DFT results

When a-Zn0.39In0.31Zr0.3O1.455 is calculated with r2SCAN+rVV10 (remark: a learned potential made the glass; this method failed its lab check; its conductivities tend to be low), the Allen-Feldman thermal conductivity at 300 K is 0.869 W/(m K) and the thermal diffusivity at 300 K is 0.339 mm²/s.